{"formula": "ScSi2Ti3", "sg": "No. 42", "xc": "r²SCAN-L", "density of electronic states g(E) within roughly 0.2 eV on either side of the Fermi level [states/eV per atom]": 0.854}